DFT results

At the DFT (PBEsol) level, Ru2MoZr3Si3 (space group Amm2, #38) shows an average volume per atom of 16 A^3/atom.
At the MACE-MPA-0 (machine-learned potential) level, Cr2CoSe4 (space group C2/m, #12) shows an average volume per atom of 19 A^3/atom.
According to rev-vdW-DF2, Ti3HfS2Se4Te2 (space group Cm, #8) has an average volume per atom of 23 A^3/atom.
At the r²SCAN+rVV10 level, Al2In3NP4 (space group Cm, #8) shows an average volume per atom of 21 A^3/atom.